Calculations on GeSb4Se4 (No. 164) with r²SCAN+D4 yield a net magnetization of 0.00 μB/atom.

With r2SCAN, we obtain for MoIr2 (No. 62) a net magnetization of 0.00 μB/atom.

With PBEsol, we obtain for Sc4Sb3S (Cmmm) a net magnetization of 0.00 μB/atom.

With r²SCANh, we obtain for Zn2BeO3 (Cmc21) a net magnetization of 0.00 μB/atom.

With r2SCAN, we obtain for ZrTiInN (P63mc) a net magnetization of 0.00 μB/atom.

With r2SCAN, we obtain for Ruddlesden-Popper barium orthoplumbate (No. 139) a net magnetization of 0.00 μB/atom.

With r²SCAN+U, we obtain for Mg2Mn3O8 (No. 12) a net magnetization of 0.00 μB/atom.

With r2SCAN, we obtain for Mn2AlSi (No. 139) a net magnetization of 0.00 μB/atom.

Calculations on PrIr3Be2 (No. 191) with r2SCAN (remark: 4f moments left out) yield a net magnetization of 0.00 μB/atom.

Calculations on TlSbO4 (No. 14) with r2SCAN yield a net magnetization of 0.00 μB/atom.

Calculations on Y3PtAl3Ge2 (P-62m) with r2SCAN yield a net magnetization of 0.00 μB/atom.

With optB86b-vdW, we obtain for Sr3CaN2Cl2 (No. 8) a net magnetization of 0.00 μB/atom.

With r²SCAN+rVV10, we obtain for Tl4As2O7 (No. 164) a net magnetization of 0.00 μB/atom.

Calculations on HoCo4Ni (P-6m2) with r2SCAN (remark: 4f moments left out) yield a net magnetization of 1.12 μB/atom.

Calculations on Mn3Cr3O8 (C2/m) with r²SCAN+U yield a net magnetization of 0.21 μB/atom.

Calculations on Ni6Zn2C (Fm-3m) with r2SCAN yield a net magnetization of 0.00 μB/atom.